When a (11-20)-oriented surface of trigonal ordered PtNiGe0.5Si0.5 in P3m1 (film thickness 5.9 Å) is calculated with DFT-PBEsol, the ⟨d_NN⟩ is 2.345 angstrom, the height difference between the highest and lowest nuclei in the film is 4.101 angstrom and the separation of the closest pair of atoms is 2.268 angstrom.
When a (111)-oriented surface of cubic nickel diarsenide (NiAs2) in Fm-3m (film thickness 6.7 Å) is calculated with DFT-PBEsol, the ⟨d_NN⟩ is 2.460 angstrom, the height difference between the highest and lowest nuclei in the film is 4.702 angstrom and the separation of the closest pair of atoms is 2.446 angstrom.
When a (100)-oriented surface of tetragonal TiNbO4 in I-4m2 (film thickness 7.8 Å) is calculated with DFT-r2SCAN, the ⟨d_NN⟩ is 1.890 angstrom, the height difference between the highest and lowest nuclei in the film is 6.239 angstrom and the separation of the closest pair of atoms is 1.807 angstrom.
When a (10-10)-oriented surface of α-gallium fluoride (film thickness 7.2 Å) is calculated with DFT-PBEsol, the ⟨d_NN⟩ is 1.845 angstrom, the height difference between the highest and lowest nuclei in the film is 8.351 angstrom and the separation of the closest pair of atoms is 1.764 angstrom.
When a (11-20)-oriented surface of trigonal HfZrCN in P3m1 (film thickness 4.8 Å) is calculated with DFT-PBE, the ⟨d_NN⟩ is 2.128 angstrom, the height difference between the highest and lowest nuclei in the film is 3.171 angstrom and the separation of the closest pair of atoms is 2.063 angstrom.
We ran DFT-PBE on the (11-20) surface of Tl3Cl2I in P-6m2 (4.6 Å film) and found that its ⟨d_NN⟩ is 3.043 angstrom, its height difference between the highest and lowest nuclei in the film is 2.554 angstrom and its separation of the closest pair of atoms is 2.965 angstrom.
We ran DFT-PBE on a (001)-oriented surface of NaCl-type indium monotelluride (film thickness 6.3 Å) and found that its ⟨d_NN⟩ is 3.045 angstrom, its height difference between the highest and lowest nuclei in the film is 3.485 angstrom and its separation of the closest pair of atoms is 3.045 angstrom.
We ran PBE+D3(BJ) on a nanosheet of monoclinic ZrSnSSe3 in Cm (2 ML) and found that its ⟨d_NN⟩ is 2.633 angstrom, its out-of-plane distance between the outermost atoms is 9.460 angstrom and its average layer-to-layer distance is 6.065 angstrom.